First-principles data

| Compound | System | Theory | Remark | Log10 of the rate constant of crossing the barrier in s⁻¹ (400 °C) | Log10 of the rate constant of crossing the barrier in s⁻¹ (600 °C) | Log10 of the rate constant of crossing the barrier in s⁻¹ (800 °C) | Log10 of the rate constant of crossing the barrier in s⁻¹ (1000 °C) |
|---|---|---|---|---|---|---|---|
| H/Si(001)-(2×1), H-covered everywhere but the reaction site | reaction SiHCl* → Si* + HCl(g) (elimination from an adsorbed fragment; the group's Cl leaves with one of its own H atoms) bridging the two atoms of one dimer (Si and Si), 2.36 nm² cell | transition-state theory on HSE06-D3(BJ)//r2SCAN+rVV10 | not checked against measurements | -5.2 | -0.8 | 2.0 | 3.9 |